Calculated properties

[SevenNet-0 (machine-learned potential)] BiInSe3 [Pnma], (100) surface, 9.8 Å film: surface energy = 0.15 J/m2
[PBEsol] orthorhombic PbSnTeS [Pmmm]: bulk modulus = 52 GPa